Computed values

| compound | system | theory | remark | result |
|---|---|---|---|---|
| Si(111) terminated with one Br per outermost Si atom | etch step (*Si)3SiBr + Br2(g) → (*Si)2SiBr2 + *SiBr (Br2 breaking the Si-Si back bond), surface unit cell of 1.15 nm² | HSE06-D3(BJ)//r2SCAN+rVV10 with a ωB97M-V cluster correction | not checked against measurements | adsorption energy before reaction (negative if bound) -0.21 eV |
| F-covered amorphous HfO2 (6.7 F atoms/nm²) | etch step HBr(g) → Br (on 1 Hf) + H (on 1 O) (HBr splitting its H-Br bond, starting over Hf and O), surface unit cell of 1.19 nm² | RPBE//r2SCAN+rVV10 | not checked against measurements; one patch of a glass that a learned potential made; the surface is metastable, as it has a lower form | adsorption energy before reaction (negative if bound) 0.04 eV; reaction energy (from the separated reactants to the product) -0.43 eV |
| Cl-covered Si(001)-2×1, with one Ge atom just under the site | reaction SiCl2(g) + Cl* → SiCl3* (insertion in a surface bond) at a surface Si atom, 2.36 nm² cell | HSE06-D3(BJ)//r2SCAN+rVV10 | not checked against measurements | adsorption energy before reaction (negative if bound) -0.37 eV; reaction energy (from the separated reactants to the product) -1.75 eV |
| α-quartz SiO2(0001) with 9.7 geminal silanols per nm² | etch step (*O)Si(OH)3 + H3PO4(g) → *OH + Si(OH)3(OPO(OH)2)(g) (H3PO4 breaking the last Si-O back bond; once the site has reacted with 1 H2O), 1.44 nm² cell | r2SCAN+rVV10 | not checked against measurements | adsorption energy before reaction (negative if bound) -1.22 eV; reaction energy (from the separated reactants to the separated products) 0.61 eV; reaction energy (from the separated reactants to the adsorbed products, before desorption) -1.02 eV; desorption energy of the gaseous product 1.62 eV |
| bare (0001) surface of α-Al2O3 | ligand transfer O* + SO2Cl2 → O-SO2Cl* + Cl*, which hands Cl to a top Al atom (originally bonded to 3 O), surface unit cell of 1.37 nm² | ωB97M-V//r2SCAN+rVV10 | not checked against measurements | adsorption energy before reaction (negative if bound) -1.22 eV; reaction energy (from the separated reactants to the product) -2.79 eV |
| Ge(111) with a single hydrogen atom chemisorbed on each first-layer germanium atom | etch step (*Ge)3GeH + HCl(g) → (*Ge)3GeCl + H2(g) (HCl replacing H), 1.25 nm² supercell | RPBE//r2SCAN+rVV10 | not checked against measurements | adsorption energy before reaction (negative if bound) 0.04 eV; reaction energy (from the separated reactants to the separated products) -0.56 eV; reaction energy (from the separated reactants to the adsorbed products, before desorption) -0.55 eV; desorption energy of the gaseous product 0.00 eV |
| β-Si3N4(0001) with 6.0 NH2 and 6.0 NH per nm² | reaction N-H* + SiMe3(OMe) → N-SiMe3* + MeOH (first ligand exchange), 1.50 nm² cell | RPBE//r2SCAN+rVV10 | not checked against measurements | adsorption energy before reaction (negative if bound) 0.22 eV; reaction energy (from the separated reactants to the separated products) 0.71 eV; reaction energy (from the separated reactants to the adsorbed products, before desorption) 1.04 eV; desorption energy of the gaseous product -0.33 eV |
| otherwise H-passivated 4H-SiC(0001) surface with bilayer-high steps | reaction SiHCl3(g) → SiCl3* + H* (dissociative adsorption; SiCl3 goes to the Si atom and H to the C atom) at an atom of a step's edge and a top atom bonded to it (bare C and bare Si), surface cell area 2.62 nm² | ωB97M-V//r2SCAN+rVV10 | not checked against measurements | adsorption energy before reaction (negative if bound) -0.75 eV; reaction energy (from the separated reactants to the product) -2.98 eV |